Simulation summary

(001) WNbSi4 surface in I4_1/amd, 16.0 Å slab by PBEsol -> avg. NN distance r_NN 2.573 Å, film thickness t from the outermost nuclear positions 14.32 Å, minimum interatomic distance 2.516 Å
Hf2ZrNb2S10 in P1, neutral vacancy on the sulfur sublattice (VS) (site 4 of 10), 30-atom simulation cell by r2SCAN+D3(BJ) -> average DOS within approximately ±0.4 eV of the Fermi level 0.227 states/eV per atom
Ga6SeS5, ultrathin sheet by HSEsol (remark: doubtful) -> valence band maximum below the vacuum level 6.68 eV
antimony(III) selenide in Pnma, neutral oxygen interstitial defect (O_i), supercell of 40 atoms, under antimony-rich conditions by LDA (remark: doubtful: it includes the strain energy of another functional's geometry) -> E_f -0.07 eV
Al6P4AsSb in Cm, neutral phosphorus-on-aluminum antisite defect (PAl) (site 2 of 6), 36-atom simulation cell by HSE06@PBE -> theoretical max. energy gap near E_F 0.869 eV, theoretical electronic gap between occupied and empty levels 0.869 eV
ScAlN2 in P3m1, neutral interstitial nitrogen (N_i), 36-atom simulation cell by PBEsol -> net spin magnetization integrated over the cell 1 μ_B, largest on-site spin moment 0.187 μ_B
Ni3Cd2Sn2 in C2/m by PBE -> unit cell dimension a 12.31 Å, cell length b 4.093 Å, length of lattice vector c 5.418 Å, density ρ 8.242 g/cm³, avg. NN distance r_NN 2.604 Å, β (conventional cell) 109.5 °
(100) ZrCuSiAs surface in P4/nmm, 7.3 Å slab by PBEsol -> average DOS within approximately ±0.2 eV of the Fermi level 0.528 states/eV per atom